Simulation summary

Crystal & Symmetry & Case & Theory & Remark & Isotropic ³¹P hyperfine coupling a [MHz] & Axial ³¹P hyperfine coupling b (A∥ = a + 2b) [MHz] \\
\hline
zinc-blende InP & F-43m & C on P's site next to P on In's site, charge 0, spin 1/2, about Cs symmetry, nucleus: P with 1 C at 1.79 Å and 2 P at 2.37 to 2.38 Å, part of the defect, 2.6 Å from the atom with the most spin & r2SCAN on HSE06 geometries & the isotropic part lacks core polarization & 2256 & 37.3 \\